DFT results

Ta₃Ti [C2/m, monoclinic] was studied in EAM (force field), where its highest phonon frequency at q = 0 for the cell used in the calculation equals 238.9 cm⁻¹. Cu₃V₂O₈ (copper(II) orthovanadate) [P1̄, triclinic] was studied in PBEsol+SOC, where its magnetic moment equals 0.22 μB/atom. Sr2BiI [R-3m] was studied in HSE06, where its theoretical bandgap equals 1.57 eV. CoGa [R3̄m, rhombohedral] was studied in r2SCAN, where its near-Fermi-level density of states (DOS, window half-width ≈ 0.4 eV) equals 0.589 states/eV per atom, its shear modulus (VRH average) equals 87.79 GPa, its Hill-averaged Young's modulus equals 230.0 GPa, its elastic stiffness constant C11 equals 344.6 GPa, its elastic stiffness constant C12 equals 144.0 GPa and its elastic stiffness constant C13 equals 117.2 GPa. Within r2SCAN, C₂SiTi₂W [P6₃mc, hexagonal] is found to have a heat of formation of -0.70 eV per atom. Within HSE06, Cs₂I₄Se [I4/mmm, tetragonal] (+3% (001) biaxial strain) is found to have a theoretical minimum direct energy gap of 2.438 eV. K₂Na₂SeTe [P4mm, tetragonal] was studied in HSE06, where its theoretical bandgap equals 2.72 eV. Li₂O₂Sr [P3̄m1, trigonal] was studied in r2SCAN, where its highest phonon frequency at q = 0 for the cell used in the calculation equals 586.1 cm⁻¹. Within HSE06, Al₂BGaP₄ [Amm2, orthorhombic] is found to have a heat of formation of -0.42 eV per atom. Within PBEsol, In₂S₂Se [Immm, orthorhombic] (remark: doubtful) is found to have an electron effective mass m* of 0.72 m₀. Within r2SCAN, hafnium indium carbide MAX phase [P6₃/mmc, hexagonal] is found to have a near-Fermi-level density of states (DOS, window half-width ≈ 0.2 eV) of 0.236 states/eV per atom. zincblende copper monoiodide was studied in PBEsol (remark: doubtful), where its static dielectric constant κ equals 7.8. Experimentally, it has a static permittivity of 6.5. Within rSCAN, NaSbTe2 [R-3m] is found to have a volume of 31.8 Å^3/atom. AgMgSn₂Sr [I4̄m2, tetragonal] (-1.5% strain applied along the [001] axis) was studied in r2SCAN+D3(BJ)+SOC, where its theoretical bandgap equals 0.00 eV. Within HSE06, B₄HfTi [P6/mmm, hexagonal] (1/1 superlattice) is found to have a theoretical bandgap of 0.00 eV. β-gallium sesquioxide [C2/m, monoclinic] ((010) biaxial strain, ε∥ = +3%, ε⊥ = 0) was studied in HSE06, where its theoretical bandgap equals 3.65 eV. Experimentally, unstrained Ga2O3 (C2/m) has a band gap of 4.7 eV (approximate value). Within PBEsol, RbCdSb [P63/mmc] is found to have a heat of formation of -0.37 eV per atom. Within SevenNet-l3i5 (machine-learned potential), BaLaSi₂Zn₂ [P3̄m1, trigonal] (+2% (0001) biaxial strain) is found to have a volume of 25.1 Å^3/atom. Within HSE06+D3(BJ), ZrSn2Te6 [C2/m] is found to have a volume of 29.4 Å^3/atom. Within PBEsol, BaCuLiSi [R3m, rhombohedral] is found to have a volume of 21.4 Å^3/atom. Nb₂V₂W [R3̄m, rhombohedral] was studied in HSE06 (remark: doubtful: it includes the strain energy of another functional's geometry), where its heat of formation equals 0.03 eV per atom. Ba₂CaPbTe₄ [P2/m, monoclinic] was studied in r2SCAN, where its heat of formation equals -1.64 eV per atom. AgInMg₂Se₄ [I4̄2m, tetragonal] (+1.5% (100) biaxial strain) was studied in r2SCAN, where its static dielectric constant κ equals 8.3. Ag₅Li [Pmmm, orthorhombic] was studied in PBEsol, where its heat of formation equals -0.08 eV per atom. Within r2SCAN, ZnAl4As4S [R3m] (remark: without LO-TO splitting) is found to have a top zone-centre optical mode of 452 cm⁻¹. AlCl3 [R-3] (at 6 GPa) was studied in LDA (remark: without LO-TO splitting), where its top zone-centre optical mode equals 478 cm⁻¹. IrNaTe₂ [P3̄m1, trigonal] was studied in PBEsol (remark: without LO-TO splitting), where its top zone-centre optical mode equals 186 cm⁻¹. Within PBEsol, H₆LuRh [R3̄m, rhombohedral] is found to have a minimum optical phonon frequency ω_min at the Γ point (imaginary modes negative) of 59.25 cm⁻¹. Ag₃S₂SbTe₂ [C2, monoclinic] was studied in HSE06, where its theoretical minimum direct energy gap equals 0.709 eV. MnNi₄Sc [F4̄3m, cubic] was studied in PBEsol, where its minimum optical phonon frequency ω_min at the Γ point (imaginary modes negative) equals 102.3 cm⁻¹. Within HSE06, AuPt₂Zn [I4̄m2, tetragonal] (-3% (001) biaxial strain) is found to have a volume of 15.2 Å^3/atom. InO₂Rb [R3̄m, rhombohedral] was studied in PBEsol+D3 (remark: without LO-TO splitting), where its top zone-centre optical mode equals 472 cm⁻¹.